DFT results

HSE06 hybrid DFT predicts that ordered SrZnInAl₁.₅Ga₀.₅ (C2, No. 5) has a formation energy per atom of -0.31 eV/atom.
optPBE-vdW predicts that ordered BCl₁.₅I₁.₅ (P-6, No. 174) has a formation energy per atom of -0.75 eV/atom.
r2SCAN+D3(BJ) predicts that Y₅RuAl₄ (P4/mmm, No. 123) has a formation energy per atom of -0.47 eV/atom.
DFT (PBEsol) gives Ti₂Hf₂CN₃ (Imm2, No. 44) a formation energy per atom of -1.67 eV/atom.